First-principles data

| Crystal | Theory | Remark | Result |
|---|---|---|---|
| V$_{5}$Si$_{3}$(110) [I4/mcm] on CaO(100) [Fm$\bar{3}$m], coincidence cell 2 | r2SCAN+rVV10 with HSE06 band edges | this method failed a lab check: a barrier's change between two metals on one substrate | Schottky barrier Φ$_{n}$ 1.20 eV; Schottky barrier Φ$_{p}$ 4.11 eV |
| RbF(100) [Fm$\bar{3}$m] on a CdSe(100) [F$\bar{4}$3m] substrate | r2SCAN+rVV10 with HSE06 band edges | - | valence band offset of the film with respect to the substrate -3.33 eV; conduction band offset of the film with respect to the substrate 3.02 eV |